Calculated properties

r2SCAN+rVV10 gives a free-standing (0001) film of 6 cation layers cut from hexagonal (P-3m1) La2O3 (indexed on a 3.9 × 3.9 × 6.1 Å cell, 2×2 cell, bare, doped with 1 Lu for La per 53 Å² cell, dopants in the middle layers) (remark: not checked against measurements) a solution energy (taking up bixbyite Lu2O3 and giving off hexagonal La2O3) of 0.713 eV per Lu and a doping-induced change in vacuum-level offset (absolute value) of 0.23 eV.